Calculations on the reaction O-H* + MoOCl4 → O-MoOCl3* + HCl at a full inhibitor layer of (dimethylamino)trimethylsilane (bound by SiMe3(NMe2) + H* → SiC3H9* + C2H7N; 2.8 per nm²) on a-SiO$_{2}$ (4.1 OH/nm²) (supercell area 1.45 nm², p$_{gas}$ = 10 Pa) with transition-state theory on r2SCAN+rVV10 (remark: not checked against measurements; one patch of a glass that a learned potential made; the slab has a lower form; with estimated vibrations) yield an activation energy for reaction out of the adsorbed state from the Arrhenius equation at 400 °C of 2.10 eV, a log10 of the forward prefactor in s⁻¹ at 400 °C, with the adsorbed state as the initial state of 11.7, a log10 of the forward rate constant from the adsorbed state (s⁻¹) at 400 °C of -4.0, a log10(k_−1/s⁻¹) for the reverse step at 400 °C of 3.0 and a log10 of the reaction probability per impingement at T = 400 °C of -18.0.
With transition-state theory on r2SCAN+rVV10, we obtain for the reaction HfCp(OMe)3 → C8H13HfO3* + H* (by C-H scission; HfCp(OMe)3 = (cyclopentadienyl)trimethoxohafnium) at a full inhibitor layer of (dimethylamino)trimethylsilane (bound by SiMe3(NMe2) → SiC5H14N* + ½ H2; 1.9 per nm²), less one molecule per cell, on bare Ru(0001) surface (supercell area 1.57 nm², p$_{gas}$ = 10 Pa) (remark: not checked against measurements; an unconfirmed saddle; with estimated vibrations) an activation energy for reaction out of the adsorbed state from the Arrhenius equation at 250 °C of 0.49 eV, a log10 of the forward prefactor in s⁻¹ at 250 °C, with the adsorbed state as the initial state of 13.1, a log10 of the forward rate constant from the adsorbed state (s⁻¹) at 250 °C of 8.4, a log10(k_−1/s⁻¹) for the reverse step at 250 °C of 5.9 and a log10 of the reaction probability per impingement at T = 250 °C of 0.0.
With transition-state theory on rev-vdW-DF2//r2SCAN+rVV10, we obtain for the reaction NH2* + Hacac → acac* + NH3 (Hacac = acetylacetone (enol)) on a-Si$_{3}$N$_{4}$ with an areal density of 4.3 per nm² for NH$_{2}$ and 4.3 per nm² for NH (supercell area 1.16 nm², p$_{gas}$ = 10 Pa) (remark: this method missed its lab check on sticking probabilities; a higher saddle may lie on the way; an upper limit; its edge-sharing tetrahedra may be unusually reactive; one patch of a glass that a learned potential made; the slab has a lower form) an activation energy for reaction out of the adsorbed state from the Arrhenius equation at 250 °C of 0.84 eV, a log10 of the forward rate constant from the adsorbed state (s⁻¹) at 250 °C of 3.5 and a log10 of the reaction probability per impingement at T = 250 °C of -8.5.
Calculations on the reaction WOCl4 → WOCl3* + Cl* at a full inhibitor layer of butanethiol (bound by BuSH → C4H9* + S* + ½ H2; 2.7 per nm²) on bare W(110) surface (supercell area 1.48 nm², p$_{gas}$ = 10 Pa) with transition-state theory on r2SCAN+rVV10 (remark: not checked against measurements; an unconfirmed saddle; each molecule is taken to wait as the bound ion; the adsorbed precursor is ionized, so this holds only at about one per cell; the inhibitors move aside, over an unknown barrier; the top may be a constrained point on the way into the layer; with estimated vibrations) yield an activation energy for reaction out of the adsorbed state from the Arrhenius equation at 400 °C of 0.80 eV, a log10 of the forward prefactor in s⁻¹ at 400 °C, with the adsorbed state as the initial state of 12.2, a log10 of the forward rate constant from the adsorbed state (s⁻¹) at 400 °C of 6.2 and a base-10 logarithm of the per-site forward rate in s⁻¹ at 400 °C, assuming no reverse reaction of 3.9.
Calculations on the reaction IMe → C5H7N2* + H* (by C-H scission, on the surface's metal atoms; IMe = 1,3-dimethylimidazol-2-ylidene) on bare TiN(100) (1.16 nm² cell, gas at 10 Pa) with transition-state theory on optB88-vdW//r2SCAN+rVV10 (remark: r2SCAN+rVV10 missed its lab check on sticking probabilities) yield an activation energy for reaction out of the adsorbed state from the Arrhenius equation at 250 °C of 1.33 eV, a log10 of the forward rate constant from the adsorbed state (s⁻¹) at 250 °C of -0.2, a log10(k_−1/s⁻¹) for the reverse step at 250 °C of 1.1 and a log10 of the reaction probability per impingement at T = 250 °C of -4.3.
With transition-state theory on rev-vdW-DF2//r2SCAN+rVV10, we obtain for the reaction [C4H9S]* + Ta(NMe2)5 → NMe2* + [C4H9S]Ta(NMe2)4 (Ta(NMe2)5 = pentakis(dimethylamido)tantalum) at a full inhibitor layer of butanethiol (bound by BuSH → C4H9S* + ½ H2; 6.1 per nm²), less one molecule per cell, on bare Cu(111) surface (supercell area 1.48 nm², p$_{gas}$ = 10 Pa) (remark: not checked against measurements; a surface atom is drawn up, over an unknown barrier; an inhibitor lifts off the surface, over an unknown barrier; from a constrained structure, not a true saddle; includes a rearrangement of the surface; the top may be a constrained point on the way into the layer; with estimated vibrations) an activation energy for reaction out of the adsorbed state from the Arrhenius equation at 250 °C of 2.53 eV, a log10 of the forward rate constant from the adsorbed state (s⁻¹) at 250 °C of -10.3 and a log10 of the reaction probability per impingement at T = 250 °C of -26.3.
Calculations on the reaction MoOCl3* + H2 → MoHOCl2* + HCl on amorphous HfO$_{2}$ substrate with 6.7 OH sites per square nanometer bearing the surface-bound MoOCl$_{3}$ and Cl fragments of a dissociated MoOCl$_{4}$ molecule (supercell area 1.19 nm², p$_{gas}$ = 10 Pa) with transition-state theory on rev-vdW-DF2//r2SCAN+rVV10 (remark: not checked against measurements; a lower path may exist; one patch of a glass that a learned potential made; the precursor's own reaction is doubtful; the reference surface relaxed to a lower form) yield an activation energy for reaction out of the adsorbed state from the Arrhenius equation at 250 °C of 1.17 eV, a log10 of the forward rate constant from the adsorbed state (s⁻¹) at 250 °C of -2.6 and a log10 of the reaction probability per impingement at T = 250 °C of -14.5.
With transition-state theory on optB88-vdW//r2SCAN+rVV10, we obtain for the reaction [C3H7O]* + MoO2Cl2 → Cl* + [C3H7O]MoO2Cl at a full inhibitor layer of isopropanol (bound by iPrOH + OH* → C3H7O* + H2O; 3.6 per nm²), less one molecule per cell, on a-Al$_{2}$O$_{3}$ (7.2 OH/nm²) (supercell area 1.11 nm², p$_{gas}$ = 10 Pa) (remark: not checked against measurements; an unconfirmed saddle; one patch of a glass that a learned potential made; the slab has a lower form; with estimated vibrations) an activation energy for reaction out of the adsorbed state from the Arrhenius equation at 400 °C of 0.89 eV, a log10 of the forward rate constant from the adsorbed state (s⁻¹) at 400 °C of 6.6, a log10(k_−1/s⁻¹) for the reverse step at 400 °C of 9.9 and a log10 of the reaction probability per impingement at T = 400 °C of -2.1.